Computed values

AgBi2F8(110) (space group C2/m), 7.0 Å thick by LDA => density of states N(E) averaged over approximately EF ± 0.2 eV 0.423 states/eV per atom
fluorite-type PtSn2 (space group Fm-3m), (110) surface, 4.6 Å film by PBEsol => density of states N(E) averaged over approximately EF ± 0.2 eV 0.673 states/eV per atom
In3Se4 (space group R-3m), free-standing 2D crystal, thickness of 2 layers by HSE06+D3(BJ) => density of states N(E) averaged over approximately EF ± 0.2 eV 0.141 states/eV per atom
PtAg5(110) (space group P4/mmm), 4.0 Å thick by r2SCAN+SOC (remark: doubtful) => density of states N(E) averaged over approximately EF ± 0.2 eV 0.428 states/eV per atom